[RPBE on r²SCAN geometries] W2C (P-31m), interstitial Ni (Ni_i) (remark: not checked against measurements): heat of solution of Ni from bulk nickel = 2.45 eV
[scalar-relativistic LDA] pair of neutral V and In atoms in vacuum, lowest electronic state found, relative to the separate atoms (remark: not checked against measurements): potential energy of interaction with the atoms 2 Å apart = 0.335 eV, potential energy of interaction with the atoms 2.2 Å apart = -1.348 eV, potential energy of interaction with the atoms 2.4 Å apart = -2.008 eV
[ωB97M-V//ωB97X-D3(BJ)] gas-phase dissociative electron attachment e⁻ + SiEtF2 → SiF2⁻ + C2H5 (remark: not checked against measurements): thermochemical onset at 0 K = 1.25 eV
[DFT-LDA] Hf0.5Zr0.5O2:Pb (Pca2₁, 6.25% cation-site substitution, 3.12% of O sites vacant for charge balance), stress-free, one quasi-random Hf15Zr15Pb2O62 cell (remark: not checked against measurements): direction-averaged optical permittivity = 5.48
[r²SCAN] Cl-doped Σ5 (210)[001] symmetric tilt grain boundary of bcc Mo, one solute atom per 0.89 nm² (remark: this method missed its lab check): min E_seg vs. substitutional solute in bulk Mo (E_seg < 0: segregation favored) = -2.71 eV
[r²SCAN] AlSb (F-43m), Ge replacing Al (Ge_Al), charge +1: off-center displacement of Ge = 0.01 Å
[ωB97M-V//PBE0-D3(BJ)] the gas-phase reaction Hf(MeCp)(OMe)3 → Hf(MeCp)(OMe)2 + OMe (remark: not checked against measurements): ΔH_diss(298 K) of the bond = 463.7 kJ mol⁻¹, Gibbs free energy change of the reaction at 298 K and 1 bar = 410 kJ mol⁻¹, Gibbs free energy change of the reaction at 500 K and 1 bar = 371 kJ mol⁻¹, Gibbs free energy change of the reaction at 700 K and 1 bar = 333 kJ mol⁻¹
[rev-vdW-DF2] elementary step CH3CH2CH2C* + * → CH3CH2CHC* + H* on Mo3Si(110) with Si termination (remark: not checked against measurements): reaction energy E_rxn, non-interacting separate adsorbates = 0.18 eV
[PBEsol on HSE06 geometries] SiO2 on Si0.75Ge0.25(001) strained to Si, Si dangling bond (backed by two Si and one Ge, a model of the Pb1 centre) (charge 0; spin moment 1 μB; 1.0 Å into the Si0.75Ge0.25 from the interface; nearest its centre are Si at 0.0 Å, Si at 2.3 Å and Si at 2.3 Å) in a stack (remark: atoms' shifts narrowly missed their lab check; one small model of the interface; the alloy is an ordered stand-in): initial-state shift in the 2p binding energy of one silicon atom caused by the defect centered 3.5 Å away = 0.05 eV, initial-state shift in the 1s binding energy of one oxygen atom caused by the defect centered 3.6 Å away = 0.02 eV, initial-state shift in the 2p binding energy of one silicon atom caused by the defect centered 3.6 Å away = 0.03 eV, initial-state shift in the 2p binding energy of one silicon atom caused by the defect centered 3.7 Å away = -0.02 eV, initial-state contribution to the defect-induced Si 2p binding-energy shift ΔE_B, averaged over 2 atoms at a distance of 3.9 Å from the defect center = -0.01 eV, initial-state shift in the 1s binding energy of one oxygen atom caused by the defect centered 3.9 Å away = -0.01 eV
[PBE0-D3(BJ)//ωB97X-D3(BJ)] gas-phase dissociative ionization e⁻ + BH(OMe) → BH⁺ + OCH3 + 2 e⁻ (remark: not checked against measurements): thermochemical onset at 0 K = 14.79 eV
[LAK on r²SCAN geometries] a-InGaZnO (In:Ga:Zn = 1:1:2), Zn atom (bonded to 4 O; to 5 O without the defect; 2.32 Å from the defect) at an O vacancy (charge +2; the missing O was bonded to 1 In and 3 Zn; nearest metals Zn at 2.0 Å, Zn at 2.0 Å, Zn at 2.3 Å, In at 2.4 Å and In at 3.3 Å) (remark: such values missed their lab check; a learned potential made the glass; includes a lasting rearrangement of the glass; the sign means little, as η is near 1): ⁶⁷Zn quadrupolar coupling constant C_Q = 16.4 MHz
[transition-state theory on optB88-vdW//r²SCAN+rVV10] bare Ru(0001), reaction [C5H6O2]H* + HfCp(OMe)3 → [C5H6O2]Hf(C5H5)(OMe)2* + MeOH (HfCp(OMe)3 = (cyclopentadienyl)trimethoxohafnium) at a full inhibitor layer of acetylacetone (enol) (bound by Hacac → C5H7O2* + ½ H2; 2.5 per nm²), 1.57 nm² cell, gas at 10 Pa (remark: not checked against measurements; with estimated vibrations): log10 of the rate constant from the adsorbed state in s⁻¹ at 250 °C = 1.3